## CuCs$_2$BrCl$_6$ (space group No. 139)
PBEsol results
calculated E$_g$^dir: 0.566 eV

## Au5Ag6Cu (space group Immm)
r2SCAN results
calculated bandgap energy: 0.00 eV

## Cd4HgSeTe4 (space group Imm2)
HSE06 results
calculated E$_g$^dir: 1.002 eV

## InLa$_2$(0 0 1) surface (space group No. 62), t$_{film}$ = 14.6 Å
PBEsol results
surface energy per unit area: 1.00 J m⁻²